Calculated properties

wurtzite GaN (P63mc), B on Ga's site next to Fe on Ga's site, charge +1, spin 3, about C1 symmetry, nucleus: Ga with 4 N at 1.94 to 1.96 Å, 3.18 Å from the atom with the most spin; HSE06 hybrid DFT (remark: a state with opposed spins is lower; not HSE06's ground state; the isotropic part lacks core polarization); principal value of A(⁶⁹Ga) closest to zero: 3.94 MHz; middle principal value of A(⁶⁹Ga) by magnitude: 4.53 MHz; gallium-69 hyperfine parameter along the principal axis of strongest coupling: 7.02 MHz